| Crystal | Space group | System | Method | Remark | Highest optical phonon frequency at Γ [cm⁻¹] |
|---|---|---|---|---|---|
| C54 titanium disilicide | - | -2.4% uniaxial strain along [100] | PBEsol | without LO-TO splitting | 446 |
| Sc2PdAu3 | P4mm | - | HSE06 | without LO-TO splitting | 238 |
| V5Ir | Cmmm | - | PBEsol | without LO-TO splitting | 312 |
| La6MoO12 | R-3 | -0.75% biaxial strain in the (10-10) plane | r²SCAN | without LO-TO splitting | 729 |
| SrP | P-62m | - | r²SCAN | without LO-TO splitting | 426 |
| orthorhombic ordered Zn0.5Cd0.5I2 | P2221 | on the lattice of ZnCdAt4 | PBEsol | without LO-TO splitting | 184 |
| rhombohedral Sr2PdCu intermetallic | R3m | - | r²SCAN | without LO-TO splitting | 192 |
| ZrV2Mo3 | Cmmm | - | PET-MAD-S 1.6 (machine-learned potential) | without LO-TO splitting | 259 |
| SrLaAuGa | F-43m | on the lattice of CaLaAuGa | HSE06 | without LO-TO splitting | 144 |
| cubic HfPtNiZn intermetallic | F-43m | +2% biaxial strain in the (111) plane, other dimensions held | HSE06 | without LO-TO splitting | 161 |
| CuSiO3 | Pmma | - | HSE06+D3(BJ) | not the ground state; without LO-TO splitting | 1120 |
| tetragonal Hf2N (dihafnium nitride) | I41/amd | - | r²SCAN | without LO-TO splitting | 536 |